{"compound": "monoclinic hafnium dioxide", "system": "vacant Hf site paired with a W substitutional on Hf, charge -3, spin 1/2, about C1 symmetry, nucleus: Hf with 7 O at 2.04 to 2.23 Å, 3.44 Å from the atom with the most spin", "method": "PBEsol on HSE06 geometries", "remark": "hardly checked against measurements for such a metal; the isotropic part lacks core polarization", "Hf-177 isotropic HFCC [MHz]": 17.0, "dipolar ¹⁷⁷Hf hyperfine coupling constant T (A∥ = a_iso + 2T) [MHz]": 0.49}